First-principles data

Compound  Case  Theory  Remark  Back-bond strength as mean ICOHP before modification, Ti–O bonds that stay intact at surface Ti bonding to 1 added F [eV]  Back-bond strength as mean ICOHP after modification, intact Ti–O bonds of surface Ti bonded to 1 added F [eV]
(101)-oriented anatase-phase TiO2 with HF adsorbed on its previously bare surface at an areal density of 5.2 nm⁻²  1.16 nm² cell  r2SCAN+rVV10  from a provisional projection  -4.78  -3.94